[r²SCAN+U] Ba3Bi2MnO9 (P-3m1): states at Fermi level with spin-orbit coupling = 0.07 per eV per atom